Calculated properties

At the r2SCAN level, the (101) Ruddlesden–Popper Sr<sub>3</sub>Ti<sub>2</sub>O<sub>7</sub> surface (outermost layer a half-occupied layer of O, subsurface TiO, O and Sr, from the bulk band edges) shows an ionization energy of 5.33 eV.

According to r2SCAN, a neutral Y vacancy in YSn2 (space group Cmcm) (Y-rich) has an E<sub>f</sub> of 3.58 eV.

At the HSE06 level, the random-alloy phase of CdSnAs<sub>0.75</sub>P<sub>1.25</sub> (space group I-42d) shows a theoretical bandgap energy of 0.89 eV.

According to r2SCAN, the (001) yttrium vanadate surface (space group Cmcm) (outermost layer a half-occupied layer of Y, subsurface O) has a specific surface energy of 1.01 J/m2.

According to HSE06, the (001) BaLaAgSe<sub>3</sub> surface (space group Cmcm) (outermost layer a half-occupied layer of BaAgSe, subsurface Se, from the bulk band edges) has an ionization energy of 5.21 eV.

According to HSE06, the (101) surface of Na2Mg2NiH6 (space group Pnma) (ending in Na over 2 H (out of NaH2), Na, Na (out of NaH2) and NaH3, from the bulk band edges) has an electron affinity χ of 0.51 eV.

According to r2SCAN, the (0001) LaNiCuAl surface (space group R3m) (outermost layer Cu, subsurface Al) has a WF of 4.43 eV.

According to r2SCAN, the (01-12) surface of Mg2Ni3Ga (space group R-3m) (ending in NiGa over Mg and, on the other side, ending in Mg over 2 Ni) has a surface energy averaged over both terminations of 1.72 J/m2 and a mean tensile surface stress averaged over in-plane directions of 1.5 N/m.

At the r2SCAN level, the (101) CaCo<sub>2</sub>P<sub>2</sub> surface (space group I4/mmm) (outermost layer P, subsurface Co) shows a local magnetic moment of the topmost Co atoms of 0.10 μ_B.

At the r²SCAN with HSE06 band edges level, F<sub>O</sub> in BaCu<sub>2</sub>O<sub>2</sub> (space group I4<sub>1</sub>/amd) shows a number of singly occupied orbitals in the +1 charge state of 0.00, a number of singly occupied orbitals in the 0 charge state of 1 and a number of singly occupied orbitals in the -1 charge state of 0.00.

According to r2SCAN, the (10-10) C14 MgCo<sub>2</sub> surface (outermost layer Mg<sub>2</sub>Co, subsurface 2 Co) has a WF of 3.77 eV.

At the r2SCAN level, the (210) La<sub>2</sub>HfO<sub>5</sub> surface (space group Pnma) (outermost layer 3 O, subsurface 2 O) shows a specific surface energy of 0.85 J/m2.

According to HSE06, the (001) orthorhombic silver(I) sulfate surface (outermost layer 2 O, subsurface Ag<sub>2</sub>S, from the bulk band edges) has an ionization energy of 7.12 eV.

At the r2SCAN level, the (0001) MgNi<sub>6</sub>Si<sub>6</sub> surface (space group P6/mmm) (outermost layer 3 Ni, subsurface Si) shows a WF of 4.77 eV.

According to r²SCAN with HSE06 band edges, F<sub>O</sub> in gallium orthovanadate (space group C2/m) (site 4i at 0.37 0 0.3) (remark: further charges may be stable) has an E<sub>ZPL</sub> (hole capture, initial charge 0) of 2.92 eV, a reorganization energy for hole capture by the q = 0 defect of 0.78 eV, an average phonon energy for hole capture in charge state 0 of 83 meV, a lower bound on the electron–phonon coupling strength (Huang–Rhys S) for hole capture at defect charge 0 of 9.4, a classical energy barrier for hole capture by multiphonon emission at charge 0 of 1.47 eV and a luminescence band maximum for radiative capture of a hole by the defect with charge 0 of 2.14 eV.

According to r²SCAN with HSE06 band edges, C<sub>As</sub> in CuGa<sub>3</sub>As<sub>2</sub>Se<sub>2</sub> (space group P-4m2) has a (0/-) acceptor level above the valence band of 0.05 eV and a (0/-) acceptor level below the conduction band of 0.92 eV.